Calculated properties

* Ruddlesden-Popper Sr4Ti3O10, (001) film at -1% biaxial strain, space group Cmce, the ideal Ruddlesden-Popper cell's axes a ≤ b, single domain at 0 K and fixed strain: DFT (PBEsol) (remark: the same calculation in r2SCAN+rVV10 missed its lab check) out-of-plane dielectric constant between fields of ±1 MV/cm 45.6, out-of-plane polarization change ΔP_⊥ under an applied field of 1 MV/cm 3.95 μC/cm², electrostatic energy density stored at 1 MV/cm along the film normal 1.97 J/cm³
* rutile TiO2 with 3 Ce for Ti in 8 formula units, one quasi-random cell, stress-free, space group C2, the ideal rutile cell's axes a ≤ b, single domain at 0 K and fixed strain: r2SCAN+rVV10 with PBEsol's Born charges and ε∞ (remark: this method missed its lab check; the cell is polar, so this may be a frozen ferroelectric's response; undoped rutile TiO2 comes out much too soft) effective dielectric constant along the c axis over a ±1 MV/cm field range 55.3, c-axis induced polarization at E = 1 MV/cm 4.81 μC/cm², dielectric energy density at an applied field of 1 MV/cm in the c direction 2.40 J/cm³
* Zr-doped SrTiO3 perovskite (1 Zr replacing Ti per 4 f.u.), (111) film at +2% biaxial strain, space group P1, pseudocubic axes a ≤ b ≤ c, single domain at 0 K and fixed strain: DFT (PBEsol) (remark: the same calculation in r2SCAN+rVV10 missed its lab check; for one orientation of the dopants; the cell is polar, so this may be a frozen ferroelectric's response; omits the quantum motion that keeps real SrTiO3 non-polar) out-of-plane dielectric constant between fields of ±1 MV/cm 82.8, P_ind normal to the film (E = 1 MV/cm, stiffer sense) 6.63 μC/cm², capacitive energy density at 1 MV/cm (E ⊥ film plane, stiffer bias direction) 3.28 J/cm³
* rutile-type TiO2, (100) film at +1% biaxial strain, space group Pnnm, the ideal rutile cell's axes, single domain at 0 K and fixed strain: DFT-LDA (remark: the same calculation in r2SCAN+rVV10 missed its lab check; functionals disagree on whether it's polar; undoped rutile TiO2 comes out much too soft) out-of-plane dielectric constant between fields of ±1 MV/cm 189, out-of-plane polarization change ΔP_⊥ under an applied field of 1 MV/cm 16.60 μC/cm², electrostatic energy density stored at 1 MV/cm along the film normal 7.68 J/cm³
* anatase TiO2 with 1 N for O and 1 interstitial H in 8 formula units, lowest arrangement found, stress-free, space group Cm, the ideal anatase cell's axes a ≤ b, single domain at 0 K and fixed strain: r2SCAN+rVV10 with PBEsol's Born charges and ε∞ (remark: this method missed its lab check) b-axis relative permittivity between −1 and +1 MV/cm 60.5, induced polarisation along the b axis at 1 MV/cm 5.27 μC/cm², energy storage density at 1 MV/cm along b 2.61 J/cm³
* rutile TiO2 with 2 Ga for Ti and 2 Cl for O in 8 formula units, lowest arrangement found, stress-free, space group Cm, the ideal rutile cell's axes a ≤ b, single domain at 0 K and fixed strain: r2SCAN+rVV10 with PBEsol's Born charges and ε∞ (remark: this method missed its lab check; the cell is polar, so this may be a frozen ferroelectric's response; undoped rutile TiO2 comes out much too soft) effective dielectric constant along the c axis over a ±1 MV/cm field range 43.6, P_ind (1 MV/cm, c axis, stiffer polarity) 3.77 μC/cm², stored energy density at 1 MV/cm along c (stiffer field polarity) 1.88 J/cm³, electric polarisation induced by a 1 MV/cm field in the more polarisable sense of the c axis 3.78 μC/cm², dielectric energy storage density at 1 MV/cm along the more polarizable of the +c and −c directions 1.88 J/cm³
* Y-doped rutile TiO2 with 1 Y replacing Ti and 1 interstitial Li per 8 formula units, minimum-energy configuration among those tried, relaxed to σ = 0, SG P1, ideal rutile axes a ≤ b, one domain, 0 K, constant strain: DFT-LDA (remark: the same calculation in r2SCAN+rVV10 missed its lab check; the cell is polar, so this may be a frozen ferroelectric's response; undoped rutile TiO2 comes out much too soft) effective dielectric constant along the c axis over a ±1 MV/cm field range 77.6, P_ind (1 MV/cm, c axis, stiffer polarity) 6.44 μC/cm², stored energy density at 1 MV/cm along c (stiffer field polarity) 3.15 J/cm³, electric polarisation induced by a 1 MV/cm field in the more polarisable sense of the c axis 7.14 μC/cm², dielectric energy storage density at 1 MV/cm along the more polarizable of the +c and −c directions 3.64 J/cm³
* Hf-substituted rutile TiO2 (1 Hf_Ti per 16-f.u. cell), stress-free, space group Fmmm, the ideal rutile cell's axes a ≤ b, single domain at 0 K and fixed strain: DFT-LDA (remark: the same calculation in r2SCAN+rVV10 missed its lab check; functionals disagree on whether it's polar; undoped rutile TiO2 comes out much too soft) b-axis relative permittivity between −1 and +1 MV/cm 189, induced polarisation along the b axis at 1 MV/cm 16.69 μC/cm², energy storage density at 1 MV/cm along b 7.22 J/cm³
* anatase-phase TiO2 with 1 Sr substituted for Ti and 1 O atom removed in a cell of 8 formula units, energetically most favorable arrangement found, stress-free cell (P1), referred to ideal anatase axes with a ≤ b, mechanically clamped single-domain response at 0 K: DFT-LDA (remark: the same calculation in r2SCAN+rVV10 missed its lab check; the anatase cell is probably only metastable; the anatase cell is partly reconstructed) differential permittivity along a averaged over fields from −1 to +1 MV/cm 29.8, dielectric polarisation induced along a by a 1 MV cm⁻¹ field in the lower-permittivity sense 2.46 μC/cm², volumetric energy density on charging to 1 MV cm⁻¹ in the dielectrically stiffer sense along a 1.22 J/cm³, induced polarization P_ind (1 MV/cm, E ∥ a, softer sense) 2.63 μC/cm², energy storage density at 1 MV/cm along the a axis, in the softer sense 1.33 J/cm³
* anatase TiO2:Sc,F (2 Sc replacing Ti, 2 F replacing O, 8-formula-unit cell), space group C2/m, lowest-energy configuration sampled, fully relaxed at zero pressure, a ≤ b in the parent anatase frame, single domain, strain held fixed, 0 K: DFT (PBEsol) (remark: the same calculation in r2SCAN+rVV10 missed its lab check) b-axis relative permittivity between −1 and +1 MV/cm 43.3, induced polarisation along the b axis at 1 MV/cm 3.75 μC/cm², energy storage density at 1 MV/cm along b 1.86 J/cm³
* Ruddlesden-Popper phase Ca3Hf2O7, stress-free, space group Cmc21, the ideal Ruddlesden-Popper cell's axes a ≤ b, single domain at 0 K and fixed strain: DFT (PBEsol) (remark: not checked against measurements) b-axis relative permittivity between −1 and +1 MV/cm 23.0, field-induced polarization at 1 MV/cm along the b axis, for the stiffer field polarity 1.93 μC/cm², energy storage density at 1 MV/cm along b, in the stiffer direction 0.97 J/cm³, b-axis polarization induced by a 1 MV/cm field of the softer polarity 1.96 μC/cm², energy-storage density W at E = 1 MV/cm (E ∥ b, softer polarity) 0.98 J/cm³
* TiO2 (anatase), (001) film clamped to the lattice of LaNiO3, space group I41/amd, the ideal anatase cell's axes a ≤ b, single domain at 0 K and fixed strain: DFT-LDA (remark: the same calculation in r2SCAN+rVV10 missed its lab check) out-of-plane dielectric constant between fields of ±1 MV/cm 27.4, out-of-plane polarization change ΔP_⊥ under an applied field of 1 MV/cm 2.34 μC/cm², electrostatic energy density stored at 1 MV/cm along the film normal 1.17 J/cm³